DFT results

| compound | symmetry | system | theory | remark | principal ¹⁸³W hyperfine value (smallest in size) [MHz] | principal ¹⁸³W hyperfine value (middle in size) [MHz] | principal ¹⁸³W hyperfine value (largest in size) [MHz] |
|---|---|---|---|---|---|---|---|
| indium gallium zinc oxide InGaZnO4 | #10 | vacancy–W defect pair (v_Ga–W_In), Ga and Zn ordered in rows, charge +2, spin 1, on the In site with 6 O at a mean 2.19 Å, about C1 symmetry, nucleus: W with 7 O at 1.79 to 2.44 Å, part of the defect, 4.5 Å from the atom with the most spin | HSE06 | transition-metal guests' couplings missed their lab check; the PAW potential made test molecules' isotropic parts too large; the isotropic part lacks core polarization; in a test radical the isotropic part was over 25% off the all-electron value | 0.03 | 0.05 | 0.13 |
| rutile TiO2 | #136 | W substitutional on Ti (W_Ti), charge +1, spin 1/2, about D2h symmetry, nucleus: W with 6 O at 1.91 to 1.98 Å, part of the defect and with the most spin | HSE06 | transition-metal guests' couplings missed their lab check; much of the isotropic part may be the PAW potential's error; the PAW potential made test molecules' isotropic parts too large; the orbital term is left out, and may be large; the isotropic part lacks core polarization; in a test radical the isotropic part was over 25% off the all-electron value | -72.8 | -79.4 | -167 |